Simulation summary

Compound	Space group	Case	Method	Remark	Surface energy [J/m2]
Sr$_2$Al$_6$O$_{11}$ (010)	Pnnm	-	r2SCAN meta-GGA	-	1.63
Fe$_3$In$_3$Si$_2$ (010)	P-1	-	r2SCAN meta-GGA	-	0.75
ZrPdSn	F-43m	(100) surface	r2SCAN meta-GGA	may be polar	1.74
As$_2$Se$_2$S (401)	C2/m	-	r2SCAN+rVV10	-	0.21
SrPtSn (201)	Pnma	-	r2SCAN meta-GGA	-	0.87
LiHg$_3$ (0001)	P6$_3$/mmc	-	GGA-PBEsol	-	0.49
Ti$_2$Co$_3$Sn (10-11)	P-3m1	-	r2SCAN meta-GGA	-	2.50
YCuSb$_2$ (111)	P4/nmm	-	r2SCAN meta-GGA	-	0.78
LaZn$_3$Ge (131)	Cmcm	-	r2SCAN meta-GGA	-	1.05
Pb$_{16}$CrZr$_{15}$O$_{48}$ (111)	P1	-	r2SCAN meta-GGA	-	1.15
Hf$_3$Ge$_2$ (111)	P4/mbm	-	r2SCAN meta-GGA	-	1.99
Y$_{16}$Zn$_7$CrS$_{32}$ (310)	P-43m	-	r2SCAN meta-GGA	may be polar	0.67